1. La2Zn3 [P-3m1, no. 164], lattice parameters set to Sr2Zn3 values: r²SCAN (remark: doubtful) intraband plasma energy for polarisation parallel to the c axis 1.741 eV
2. NbFeNiGa [I-4m2]: MACE-MPA-0 (machine-learned potential) atomic volume 13.3 A^3/atom
3. Ba2H3Br [P-3m1]: r²SCAN average high-frequency dielectric constant 3.934, directionally averaged long-wavelength refractive index 1.983, optical birefringence (extraordinary minus ordinary) -0.094
4. ordered Mg0.2Hg0.4Zn0.4Te [R3m, no. 160]: LDA conduction-band effective mass 0.05 m_0